Crystal & Space group & Case & Theory & Remark & Result \\
\hline
BN & F-43m & in tension along [111], other stresses relaxed & r²SCAN & this method missed its lab check & ideal tensile strength (ITS, first local maximum in true stress) 55.7 GPa; theoretical strength as a fraction of the modulus of elasticity E 0.056 \\
Si3N4 & P63/m & β-Si3N4-type structure, in tension along [2-1-13], other stresses relaxed & HSE06 on r²SCAN geometries & the same calculation in r2SCAN missed its lab check & tensile σ_ideal (estimated at r2SCAN ε_peak) 48.6 GPa \\
tetragonal MoSi2 & No. 139 & C11b structure, under a constant hydrostatic pressure of 4 GPa, in tension along [001], other stresses relaxed, stress and strain counted from the hydrostatic state & r²SCAN & not checked against measurements; in r2SCAN an instability sets in before the peak & ideal tensile strength (ITS, first local maximum in true stress) 41.6 GPa; engineering strain at the peak of the tensile stress–strain curve 20 % \\
Al2O3 & R-3c & corundum-type structure, in tension along [2-1-10], other stresses relaxed & RPBE & the same calculation in r2SCAN missed its lab check; in r2SCAN an instability sets in before the peak & ideal tensile strength (ITS, first local maximum in true stress) 32.7 GPa \\
cubic Si & No. 227 & under a constant hydrostatic pressure of 8 GPa, in tension along [100], other stresses relaxed, stress and strain counted from the hydrostatic state & r²SCAN & not checked against measurements; in r2SCAN an instability sets in before the peak & ideal tensile strength (ITS, first local maximum in true stress) 33.7 GPa; engineering strain at the peak of the tensile stress–strain curve 23.8 % \\
Σ5 (310)[001] symmetric tilt grain boundary in fcc Ag & - & pulled along its normal at 0 K with the lateral lattice held, 40-site bicrystal 4.1 Å across at its narrowest with boundaries 13 Å apart, 450 eV cutoff & PBEsol & not checked against measurements; usually a few % past an instability & ideal tensile strength (ITS, max. normal stress) 11.1 GPa \\
cubic GaAs & No. 216 & in tension along [210], other stresses relaxed & r²SCAN & this method missed its lab check & ideal tensile strength (ITS, first local maximum in true stress) 14.6 GPa; theoretical strength as a fraction of the modulus of elasticity E 0.139 \\
GaN & No. 186 & ordered alloy with In substituting for 1 of 6 Ga atoms, wurtzite structure, neutral Ga5InN6 cell of symmetry P31m, in tension along [0001], other stresses relaxed & PBEsol & not checked against measurements; earlier instabilities weren't tested & ideal tensile strength (ITS, first local maximum in true stress) 30.3 GPa; engineering strain at the peak of the tensile stress–strain curve 13.8 %; ideal tensile strength change (σ_alloy − σ_host)/σ_host -9.8 % \\
hexagonal Ti & No. 194 & in tension along [0001], other stresses relaxed & RPBE & the same calculation in r2SCAN missed its lab check; in r2SCAN the structure is unstable, or nearly so, even before it's strained; another distortion may set in much earlier; sensitive to the electronic smearing; earlier instabilities weren't tested & ideal tensile strength (ITS, first local maximum in true stress) 22.3 GPa \\
cubic Ge & No. 227 & in tension along [210], other stresses relaxed & RPBE & the same calculation in r2SCAN missed its lab check & ideal tensile strength (ITS, first local maximum in true stress) 11.0 GPa \\
Al & Fm-3m & under a constant hydrostatic pressure of 8 GPa, in tension along [111], other stresses relaxed, stress and strain counted from the hydrostatic state & RPBE & not checked against measurements; in r2SCAN an instability sets in before the peak & ideal tensile strength (ITS, first local maximum in true stress) 18.0 GPa; engineering strain at the peak of the tensile stress–strain curve 37.5 % \\
hexagonal TaN & No. 187 & WC-type structure, under a constant hydrostatic tension of 2 GPa, in tension along [0001], other stresses relaxed, stress and strain counted from the hydrostatic state & r²SCAN & not checked against measurements; in r2SCAN an instability sets in before the peak & ideal tensile strength (ITS, first local maximum in true stress) 118.2 GPa; engineering strain at the peak of the tensile stress–strain curve 32.5 % \\
cubic ZrN & No. 225 & in tension along [100], other stresses relaxed & r²SCAN & this method missed its lab check; in r2SCAN an instability sets in before the peak & ideal tensile strength (ITS, first local maximum in true stress) 30.1 GPa; theoretical strength as a fraction of the modulus of elasticity E 0.061 \\
cubic Ta & No. 229 & under a constant hydrostatic tension of 2 GPa, in tension along [111], other stresses relaxed, stress and strain counted from the hydrostatic state & r²SCAN & not checked against measurements; the structure may change to another form before the highest stress; in r2SCAN an instability sets in before the peak & ideal tensile strength (ITS, first local maximum in true stress) 29.1 GPa; engineering strain at the peak of the tensile stress–strain curve 37.5 % \\
interstitial H at the Σ9 (114)[1-10] symmetric tilt grain boundary in bcc Mo & - & one H atom per 0.21 nm² of boundary, pulled along its normal at 0 K with the lateral lattice held, 36-site bicrystal 4.5 Å across at its narrowest with boundaries 14 Å apart & r²SCAN & not checked against measurements; usually a few % past an instability & ideal tensile strength (ITS, max. normal stress) 27.8 GPa \\
InP & F-43m & under a constant hydrostatic pressure of 4 GPa, in tension along [111], other stresses relaxed, stress and strain counted from the hydrostatic state & HSE06 on r²SCAN geometries & not checked against measurements; in r2SCAN an instability sets in before the peak & tensile σ_ideal (estimated at r2SCAN ε_peak) 17.6 GPa \\
rhombohedral LiNbO3 & No. 161 & LiNbO3-type structure, in tension along [2-1-13], other stresses relaxed & r²SCAN & this method missed its lab check & ideal tensile strength (ITS, first local maximum in true stress) 10.1 GPa; theoretical strength as a fraction of the modulus of elasticity E 0.054 \\
AlN & No. 186 & ordered alloy with Sn substituting for 1 of 8 Al atoms, wurtzite structure, neutral Al7SnN8 cell of symmetry P3m1, in tension along [0001], other stresses relaxed & HSE06 on r²SCAN geometries & not checked against measurements; earlier instabilities weren't tested & tensile σ_ideal (estimated at r2SCAN ε_peak) 29.9 GPa \\
trigonal SiO2 & No. 152 & α-quartz structure, in tension along [0001], other stresses relaxed & PBEsol & the same calculation in r2SCAN missed its lab check; in r2SCAN an instability sets in before the peak & ideal tensile strength (ITS, first local maximum in true stress) 72.9 GPa \\
cubic Cu & No. 225 & under a constant hydrostatic pressure of 8 GPa, in tension along [111], other stresses relaxed, stress and strain counted from the hydrostatic state & r²SCAN & not checked against measurements; in r2SCAN an instability sets in before the peak & ideal tensile strength (ITS, first local maximum in true stress) 31.6 GPa; engineering strain at the peak of the tensile stress–strain curve 25 % \\
tetragonal WSi2 & No. 139 & C11b structure, in tension along [100], other stresses relaxed & RPBE & the same calculation in r2SCAN missed its lab check; in r2SCAN an instability sets in before the peak & ideal tensile strength (ITS, first local maximum in true stress) 33.5 GPa \\
tetragonal BaTiO3 & No. 99 & tetragonal perovskite structure, in tension along [110], other stresses relaxed & HSE06 on r²SCAN geometries & the same calculation in r2SCAN missed its lab check; in r2SCAN the structure is unstable, or nearly so, even before it's strained; another distortion may set in much earlier; earlier instabilities weren't tested & tensile σ_ideal (estimated at r2SCAN ε_peak) 54.8 GPa \\
cubic SiC & No. 216 & in tension along [111], other stresses relaxed & r²SCAN & this method missed its lab check & ideal tensile strength (ITS, first local maximum in true stress) 48.3 GPa; theoretical strength as a fraction of the modulus of elasticity E 0.085 \\
rhombohedral LiTaO3 & No. 161 & LiNbO3-type structure, in tension along [10-1-1], other stresses relaxed & HSE06 on r²SCAN geometries & the same calculation in r2SCAN missed its lab check & tensile σ_ideal (estimated at r2SCAN ε_peak) 9.43 GPa \\
CeO2 & Fm-3m & fluorite-type structure, in tension along [111], other stresses relaxed & r²SCAN & this method missed its lab check & ideal tensile strength (ITS, first local maximum in true stress) 11.5 GPa; theoretical strength as a fraction of the modulus of elasticity E 0.076 \\
hexagonal Co & No. 194 & under a constant hydrostatic tension of 2 GPa, in tension along [2-1-10], other stresses relaxed, stress and strain counted from the hydrostatic state & PBEsol & not checked against measurements; the functionals may not fail in the same way & ideal tensile strength (ITS, first local maximum in true stress) 12.8 GPa; engineering strain at the peak of the tensile stress–strain curve 8.4 % \\
MoS2 & P63/mmc & 2H polytype, in tension along [2-1-10], other stresses relaxed & optB88-vdW & the same calculation in r2SCAN+rVV10 missed its lab check; the structure may change to another form before the highest stress & ideal tensile strength (ITS, first local maximum in true stress) 16.6 GPa \\
monoclinic HfO2 & No. 14 & baddeleyite structure, axes a < b < c, β = 100°, in tension along [101], other stresses relaxed & RPBE & the same calculation in r2SCAN missed its lab check & ideal tensile strength (ITS, first local maximum in true stress) 6.15 GPa \\
a perfect crystal of CsCl-type IrAl & - & pulled normal to (111) at 0 K with the lateral lattice held and no shear, in its smallest cell, which allows no slip & PBEsol & not checked against measurements & ideal tensile strength (ITS, max. normal stress) 35.7 GPa \\
cubic W & No. 229 & under a constant hydrostatic tension of 2 GPa, in tension along [100], other stresses relaxed, stress and strain counted from the hydrostatic state & PBEsol & not checked against measurements & ideal tensile strength (ITS, first local maximum in true stress) 29.4 GPa; engineering strain at the peak of the tensile stress–strain curve 15 % \\
Al3Sc & Pm-3m & L12 structure, in tension along [100], other stresses relaxed & r²SCAN & this method missed its lab check; in r2SCAN an instability sets in before the peak & ideal tensile strength (ITS, first local maximum in true stress) 19.4 GPa; theoretical strength as a fraction of the modulus of elasticity E 0.100 \\
cubic CoSi2 & No. 225 & fluorite-type structure, under a constant hydrostatic pressure of 4 GPa, in tension along [111], other stresses relaxed, stress and strain counted from the hydrostatic state & PBEsol & not checked against measurements; in r2SCAN an instability sets in before the peak & ideal tensile strength (ITS, first local maximum in true stress) 37.1 GPa; engineering strain at the peak of the tensile stress–strain curve 30 % \\